PBEsol predicts that wurtzite boron phosphide (uniaxial strain ∥ [0001]: -1.2%) has a lowest optical phonon at the zone centre (negative if imaginary) of 205.8 cm⁻¹, a mean electronic relative permittivity of 9.247, a long-wavelength refractive index (mean over directions) of 3.041 and a birefringence (extraordinary less ordinary index) of 0.063. As measured, unstrained BP (F-43m) has a refractive index of 3. As measured, unstrained BP (zinc-blende, F-43m) has an electronic permittivity of 8.2.

SOGGA gives GaCo₂Ru (Fm3̄m) a volume of 12.0 Å³ per atom.